Calculated properties

When Ba3P2 (No. 206) is calculated with r2SCAN+rVV10, the energy spacing of the two uppermost valence bands is 0.00 eV.
We ran r2SCAN+rVV10 on Li3BaSr2BiSb2 (No. 38) and found that its energy spacing of the two uppermost valence bands is 0.00 eV.
We ran r2SCAN+rVV10 on C14H13AgClN5O4 (P21/m) and found that its energy spacing of the two uppermost valence bands is 0.06 eV.
We ran r2SCAN meta-GGA on Cs3DyF6 (C2/m) and found that its energy spacing of the two uppermost valence bands is 0.00 eV.
When Mg(HSeO3)2·4H2O (No. 15) is calculated with r2SCAN+rVV10, the energy spacing of the two uppermost valence bands is 0.00 eV.
We ran r2SCAN meta-GGA on CaAgInF6 (P42nm) and found that its energy spacing of the two uppermost valence bands is 0.00 eV.
We ran r2SCAN meta-GGA on CsCdScO3 (Cmcm) and found that its energy spacing of the two uppermost valence bands is 0.00 eV.
We ran r2SCAN+rVV10 on C11H10ClNO2S (No. 2) and found that its energy spacing of the two uppermost valence bands is 0.01 eV.
We ran r2SCAN+rVV10 on Tl2PbCeS4 (P2/m) and found that its energy spacing of the two uppermost valence bands is 0.76 eV.
We ran r2SCAN+rVV10 on C32H30Si2 (No. 2) and found that its energy spacing of the two uppermost valence bands is 0.86 eV.
When RaBe2H6 (C2/c) is calculated with r2SCAN meta-GGA, the energy spacing of the two uppermost valence bands is 0.18 eV.
We ran r2SCAN meta-GGA on Ba5Ta2O9Cl2 (P63/mmc) and found that its energy spacing of the two uppermost valence bands is 0.00 eV.
When CaIn2SnO6 (No. 146) is calculated with r2SCAN meta-GGA, the energy spacing of the two uppermost valence bands is 0.01 eV.
We ran r2SCAN+rVV10 on Ba3Sb2O (No. 55) and found that its energy spacing of the two uppermost valence bands is 0.00 eV.
We ran r2SCAN meta-GGA on TlPbF3 (No. 161) and found that its energy spacing of the two uppermost valence bands is 0.37 eV.
We ran r2SCAN+rVV10 on Fr4HfS4 (No. 121) and found that its energy spacing of the two uppermost valence bands is 0.00 eV.
We ran r2SCAN+rVV10 on Cs3AgCd2Br8 (No. 164) and found that its energy spacing of the two uppermost valence bands is 0.00 eV.
When Y2Ag2SeS3 (No. 8) is calculated with r2SCAN meta-GGA, the energy spacing of the two uppermost valence bands is 0.49 eV.
We ran r2SCAN meta-GGA on BaWO4 (No. 11) and found that its energy spacing of the two uppermost valence bands is 0.50 eV.
When LiYMgCl6 (P-31c) is calculated with r2SCAN meta-GGA, the energy spacing of the two uppermost valence bands is 0.04 eV.
We ran r2SCAN meta-GGA on PrAlO3 (Pm-3m) and found that its energy spacing of the two uppermost valence bands is 0.00 eV.
When C3H5N3O2 (Pna21) is calculated with r2SCAN+rVV10, the energy spacing of the two uppermost valence bands is 0.00 eV.
When Ra2PtThO6 (No. 225) is calculated with r2SCAN meta-GGA, the energy spacing of the two uppermost valence bands is 0.00 eV.
When Ca5TiN4F2 (No. 38) is calculated with r2SCAN meta-GGA, the energy spacing of the two uppermost valence bands is 0.00 eV.
We ran r2SCAN+rVV10 on TeSe5 (No. 5) and found that its energy spacing of the two uppermost valence bands is 0.10 eV.
When sinnerite (Cu6As4S9) is calculated with r2SCAN meta-GGA, the energy spacing of the two uppermost valence bands is 0.00 eV.
When Rb2SrCeS4 (No. 10) is calculated with r2SCAN+rVV10, the energy spacing of the two uppermost valence bands is 0.13 eV.
When Ba7SiO4(BO3)3Br (No. 186) is calculated with r2SCAN meta-GGA, the energy spacing of the two uppermost valence bands is 0.00 eV.
When PbZrO3 (No. 99) is calculated with r2SCAN meta-GGA, the energy spacing of the two uppermost valence bands is 0.70 eV.
We ran r2SCAN meta-GGA on Cs4U2V2O13 (Pmmn) and found that its energy spacing of the two uppermost valence bands is 0.00 eV.
We ran r2SCAN+rVV10 on Tl2GeSe3 (No. 2) and found that its energy spacing of the two uppermost valence bands is 0.07 eV.
We ran r2SCAN meta-GGA on SrMgF4 (No. 14) and found that its energy spacing of the two uppermost valence bands is 0.00 eV.